Simulation summary

LDA gives P5 Sc4 Ta1 in Immm a density of states within about 0.4 eV of the Fermi energy of 0.307 states/eV per atom. OFR2 predicts that a Ta dopant on a Nb site (TaNb) (8-fold site) in Nb6 Si5 in C2/c (1/24 substitution) has a density of states within about 0.4 eV of the Fermi energy of 0.529 states/eV per atom.